r²SCAN run on Hf2Zr2Pd [C2/m] finished: nearest neighbours (Hf–Pd) = 2.86 Å, nearest neighbours (Zr–Pd) = 2.91 Å
r²SCAN run on IrNbTa6 [Cmmm] finished: interband ε2 (3 eV) = 15, interband ε2 (5 eV) = 15
r²SCAN run on CrB-type strontium monosilicide [Cmcm] finished: plasma frequency = 2.27 eV, rms Fermi velocity = 4.45 ×10⁵ m/s, resistivity times mean free path = 45.2 ×10⁻¹⁶ Ω m², lowest plasma frequency = 1.39 eV, highest plasma frequency = 3.00 eV, resistivity times mean free path along best axis = 27.9 ×10⁻¹⁶ Ω m²
r²SCAN with spin–orbit coupling run on Na2ZrGe2O7 [P-1] finished: valence spin splitting = 0.00 meV, valence spin splitting coefficient α = 0.00 eV Å, conduction spin splitting = 0.00 meV, conduction spin splitting coefficient α = 0.00 eV Å